First-principles data

Ti2CoNi (I4/mmm); DFT-r2SCAN; lowest zone-center optical phonon frequency (negative if imaginary): -76.65 1/cm